Computed values

HSE gives the point defect Hg_Ge in germanium (at the measured lattice, charge 0, spin 1, about C3v symmetry, nucleus: Hg with 4 Ge at 2.50 to 2.57 Å, part of the defect and with the most spin) (remark: the ground state is unsure; probably depends on the cell's size; sensitive to the k-mesh; rough, as it's sensitive to the k-mesh; the isotropic part lacks core polarization) an isotropic ¹⁹⁹Hg hyperfine coupling a of -360 MHz and an axial ¹⁹⁹Hg hyperfine coupling b (A∥ = a + 2b) of -59.0 MHz.